First-principles data

At the RPBE + transition-state theory with a kT/h prefactor level, an In DB (neighbors: 2 As, 1 O) near the HfO2/InAs(001) interface (In-terminated InAs) (0.3 Å into the InAs from interface 1, the upper cation-terminated (001) face of InAs against HfO2, total charge 0, reaction: In-H → bare In + H in a nearby bond) (remark: one path at one site in one model; the bonds that change differ from those named; not checked against measurements) shows a decadic logarithm of the forward rate constant in 1/s, corrected for zero-point energy, at 125 °C of -1.5, a decadic logarithm of the forward rate constant in 1/s, corrected for zero-point energy, at 400 °C of 4.6, a log10 of the ZPE-corrected reverse rate constant in s⁻¹ at 125 °C of 10.1 and a log10 of the ZPE-corrected reverse rate constant in s⁻¹ at 400 °C of 11.5.
According to ωB97X-D3(BJ), gaseous SeH⁻ (singlet, anion of: selenium monohydride) has a ZPVE of 0.150 eV and a harmonic frequency ωe of 2418 cm⁻¹.
At the r²SCAN-D4//ωB97X-D3(BJ) level, the gas-phase oxidative addition Mo(CH2CHCH2)Cp(CO) + H2O → MoH(CH2CHCH2)Cp(OH)(CO) (remark: the same calculation in ωB97M-V missed its lab check on activation energies; part of the path wasn't followed, so the barrier may be higher) shows an activation enthalpy ΔH‡ at 298 K for the singlet pathway from isolated reactants of 0.1 kJ mol⁻¹.
At the ωB97M-V//r²SCAN+rVV10 level, HCl on Ge(100)-(2×1) where every dimer carries one OH on one atom and one H on the other, the OH always on the same side of the row (non-dissociative adsorption, θ = 0.78 nm⁻²) (remark: not checked against measurements; at best metastable, as a reacted form is lower in r2SCAN+rVV10) shows an adsorbate binding energy Eb (more negative = stronger binding) of -0.35 eV.
At the r²SCAN level, an O atom (bonded to 2 In, 1 Ga and 1 Zn; 3.69 Å from the defect) at an O vacancy holding one H (charge +1; as H on metal; the missing O was bonded to 2 In and 1 Ga; nearest metals Ga at 1.8 Å, In at 2.2 Å, In at 3.0 Å, Ga at 3.7 Å and Ga at 3.7 Å) in amorphous InGaZnO4 (remark: not checked against measurements; a learned potential made the glass; without the cell's charged background, about 0.2 eV higher per unit of positive charge; with the core hole its sign may differ) shows an initial-state chemical shift of the O 1s binding energy from its mean in the defect-free film of 0.48 eV and an O 1s binding energy shift without final-state effects, relative to the same atom in the absence of the defect of 0.10 eV.
At the CCSD(T)//PBE0-D3(BJ) level, the gas-phase reaction MoCl5(NCO) → MoCl5 + NCO (remark: not checked against measurements) shows a DH_298 (bond dissociation enthalpy) of 153.0 kJ mol⁻¹.
At the HSE06-D3(BJ)//r²SCAN+rVV10 level, the reaction As (second layer) + Si (top layer) → As (top layer) + Si (second layer) (direct exchange between the top two layers; the two bonded atoms swap places directly, with no adatom or vacancy to help) on clean Si(001)-(2×1) under −3.0% biaxial strain (cell cross-section 2.22 nm² parallel to the surface) (remark: not checked against measurements; a bare dimer is flat rather than buckled in some state; its electronic state is in doubt) shows a reaction energy ΔE of -0.97 eV.
According to GGA-PBEsol, substitutional Pt on the Ru site at a prismatic ⟨a⟩ edge dislocation in hexagonal Ru (P63/mmc, no. 194) (b = 1/3⟨11-20⟩, line direction [0001], slip plane (1-100), one defect per 8.5 Å of dislocation line) has a distance between Pt and its closest neighboring atom in the bulk of 2.66 Å and a net charge on the platinum atom from Löwdin population analysis, in the bulk of 0.37 e.
At the r²SCAN-D4/SMD//B3LYP-D4 with 12 explicit outer waters level, the reaction of [Ba(H2O)9]²⁺ with HO2⁻ in water to give [Ba(HO2)(H2O)8]⁺ and H2O (ligand, in any protonation state: peroxide) (remark: the same calculation in ωB97M-V/SMD missed its lab check; the method's mean absolute error on like measurements is 1.9 log units) shows a binding constant expressed as log10 K at 25 °C of 0.5.
According to r²SCAN, an H atom (neighbours Zn at 1.72 Å (which has 3 O); nearest O at 2.41 and 2.43 Å) with the most spin in its sphere at an O vacancy holding two H (charge +1; as two H on metals; the missing O was bonded to 2 Ga and 1 Zn; nearest metals Ga at 1.7 Å, Zn at 1.8 Å, Ga at 2.9 Å, Zn at 3.5 Å and Zn at 3.5 Å) in amorphous ternary oxide containing gallium and zinc in a mole ratio of 1 to 5 (remark: a learned potential made the glass; this form is never the stable one in HSE06) has a s contribution to the local spin moment in the PAW sphere of 0.215 electrons.
At the scalar-relativistic r²SCAN level, an isolated neutral Sc–Ru atom pair (lowest electronic state obtained, classical binary collision, repulsive part of the potential only, energy in the centre-of-mass frame) (remark: not checked against measurements) shows a diffusion cross section at 100 eV of 3.61 Å², a diffusion cross section at 300 eV of 2.36 Å², a diffusion cross section at 1000 eV of 1.33 Å² and a diffusion cross section at 3000 eV of 0.670 Å².
At the RPBE//rev-vdW-DF2 level, the reaction RhCp(CO)2* + O* → Rh(CO)2* + cyclo[CH(O)CHCHCHCH]* on Rh(111) precovered with 5.1 O per nm² (1.57 nm² of surface per periodic cell) (remark: the barrier may be too low, as DFT didn't follow the whole path; DFT didn't follow the whole path) shows a reaction barrier referenced to the separately adsorbed reactants of 2.43 eV.
At the PBEsol on rescaled r²SCAN geometries level, an additional Cl atom in a-WSi2 (averaged over supercells, no ZPE correction) (remark: not checked against measurements; the glass itself settled at a site, which makes this unsure; a site's energy may be too low, if the glass itself settled; a most stable site has a host atom moved to another place, and a lower one may have been missed; a learned potential made the glass) shows a solution energy E_sol at the lowest-energy site (per atom, referenced to Cl2 gas) of 0.56 eV.
According to transition-state theory on HSE06-D3(BJ)//r²SCAN+rVV10, the reaction MoCl5 → MoCl4* + Cl* at a full inhibitor layer of aniline (bound by aniline → C6H6N* + H*; 1.4 per nm²), less one molecule per cell, on dried amorphous SiO2 with 1.4 × 10¹⁴ free OH/cm² and strained, exposed surface Si (1.45 nm² surface unit cell, gas-phase pressure of 10 Pa) (remark: not checked against measurements; one patch of a glass that a learned potential made; the product can fall back, so it assumes a further step that takes 1 s; the slab has a lower form; with estimated vibrations) has a base-10 logarithm of the per-site net rate in s⁻¹ at 250 °C, assuming no competing reactions of 4.1, a base-10 logarithm of the per-site net rate in s⁻¹ at 400 °C, assuming no competing reactions of 1.8 and a base-10 logarithm of the per-site net rate in s⁻¹ at 550 °C, assuming no competing reactions of -0.9.
At the optB88-vdW//rev-vdW-DF2 level, the reaction NH2* + O* → NH* + OH* on W(110) (remark: the same calculation in rev-vdW-DF2 missed its lab check) shows a reaction barrier referenced to the separately adsorbed reactants of 1.19 eV.
According to r²SCAN+rVV10, a neutral Si atom on Ga's site in clean GaN(10-10), strained by −3.0% in its plane (1.24 nm² cell) (remark: includes a rearrangement of the surface; the reference has a trapped carrier, so it depends on that one's depth) has an average Si–host bond length for Si in the sixth atomic layer of 1.76 Å.
According to GGA-PBEsol, Mn on Al's site in α-Al2O3 (R-3c) (charge +1, 3 unpaired electrons) has an interatomic separation r(Mn-O) for the 3 O atoms closest to Mn of 1.87 Å, a Mn–O bond-stretching force constant (3 nearest O neighbours) of 8.9 eV/Å², a Mn–O distance (4th to 6th nearest O atoms) of 1.93 Å and a radial spring constant between manganese and the 4th to 6th closest oxygen atoms of 5.7 eV/Å².
At the HSE level, a-In-Ga-Zn-O (In:Ga:Zn = 1:3:6) containing an H_i defect (model 2 (154 atoms/cell), Fermi level at EC, reservoir ½H2) (remark: a learned potential made the glass; the activation energy is too high, to judge by measurements) shows an E_f + Em (lowest formation energy, long-range migration barrier), q = +1 of 0.43 eV.
According to r²SCAN, Re_Al-V_Al pair in tetragonal Re2Al (I4/mmm, no. 139) (remark: not checked against measurements; uses lower magnetic states in which it wasn't relaxed; an unusually large prefactor, for which the harmonic approximation is untested) has a ν* (Vineyard), ∥ c of 4300 THz.
At the r²SCAN+rVV10 level, the reaction CH3* + H* → CH4(g) (recombinative desorption) at two neighbouring atoms of a step's edge (Si-CH3 and Ge-H) on H-covered Si(001)-(2×1) with unrebonded SB step edges, apart from the reacting sites (cell cross-section 4.73 nm² parallel to the surface) (remark: this method missed its lab check on barriers; a spin crossing wasn't calculated; a state with two lone dangling bonds may have a lower, spin-polarized form; its electronic state is in doubt) shows a reverse activation barrier measured from the adsorbed final state of 1.16 eV.
At the LAK on r²SCAN geometries level, an O atom (neighbours Ga at 1.84 Å (which has 4 O), Ga at 1.88 Å (4 O), Zn at 1.96 Å (5 O); H at 2.25 Å; 2.25 Å from the defect) at interstitial H (charge 0; as H on metal; nearest metals Zn at 1.6 Å, In at 2.2 Å, Ga at 2.5 Å, Ga at 3.1 Å and Ga at 3.2 Å) in amorphous mixed oxide of indium, gallium and zinc in the atomic proportions 1:3:2 (remark: a learned potential made the glass; the structure isn't a minimum in HSE06; this form is never the stable one in HSE06) shows a ¹⁷O isotropic hyperfine coupling constant of -15.1 MHz, a principal ¹⁷O HFCC (smallest in magnitude) of 4.3 MHz, a principal value of A(¹⁷O) with the second-largest magnitude of 4.7 MHz and a ¹⁷O hyperfine principal value (largest in magnitude) of -54.2 MHz.
According to HSE, zirconium incorporated on the aluminum sublattice (Zr_Al) in wurtzite AlN (P63mc, no. 186) (most stable configuration of each charge state) (remark: not checked against measurements) has an E(+/0) - E_VBM of 4.58 eV, a pressure derivative of the (+1/0) level position above the valence-band maximum of 7 meV/GPa and a d(EC − ET)/dp, +1/0 level of 37 meV/GPa.
According to ωB97X-D3(BJ), the gas-phase ligand exchange Al(C2H5)3 + Al(CH3)3 → Al(C2H5)2(CH3) + Al(C2H5)(CH3)2 has an Al–C bond distance (reacting bond, first reactant) of 1.96 Å, an Al–C Mayer bond order in the first reactant (reacting bond) of 1.03, a Hirshfeld charge of Al in the first reactant of 0.57 e, a length of the reacting Al–C bond in the second reactant of 1.96 Å, a Mayer bond order (MBO) of the reactive Al–C bond in the second reactant of 1.05 and an aluminum partial charge in reactant 2 (Hirshfeld scheme) of 0.59 e.
At the PBEsol ΔSCF on r²SCAN+rVV10 geometries level, a Hf atom (in C6H18HfN3; bonded to 3 N, and to 2 O of the surface) of reacted Hf(NMe2)4 (split into C6H18HfN3 (on Mo and O) and C2H6N (on Mo)) on Mo(110), with half a layer of O in threefold hollows (2×1) (coverage 0.89 per nm²) (remark: its lab check passed, but had no case like this; its calibration, in a metal, may not carry over; other products may be lower; less sure for a transition metal in a compound) shows a Hf 4f7/2 binding energy (referenced to the Fermi level, calibrated to one measured line) of 15.26 eV.